[DFT-HSE06] InGaB2Sb4 (Amm2): formation energy = 0.28 eV per atom
[DFT-PBEsol] triclinic Sr2Al2Si2PN5 (P1): formation energy = -1.14 eV per atom
[DFT-r2SCAN] Ti5NbN6 (P-3m1): formation energy = -1.82 eV per atom
[DFT-PBEsol] tetragonal Pd2Au2Sn (I4/mmm): formation energy = -0.29 eV per atom
[r²SCAN+D3(BJ)] tetragonal Rb2HgGeSe4 (I-4) (remark: doubtful: it includes the strain energy of another functional's geometry): formation energy = -0.82 eV per atom
[r²SCAN+D3(BJ)] orthorhombic La4BiSbO4 (Cmmm): formation energy = -2.97 eV per atom
[r²SCAN+D3(BJ)] monoclinic ordered MoS0.5Se1.5 (C2/m): formation energy = -0.83 eV per atom
[DFT-PBEsol] tetragonal YPtInAl4 (P4/mmm): formation energy = -0.61 eV per atom
[SevenNet-0 (machine-learned potential)] BaGeF (R-3m): formation energy = -2.18 eV per atom
[OFR2] MgCd3Te4 (I-42m): formation energy = -0.59 eV per atom
[DFT (LDA)] LaY2Cu (P4mm): formation energy = -0.03 eV per atom
[PET-OMat-S (machine-learned potential)] rhombohedral HgPAs (R3m) (remark: doubtful: it relaxed to a cell whose proportions differ from the given one's by over 8%): formation energy = 0.04 eV per atom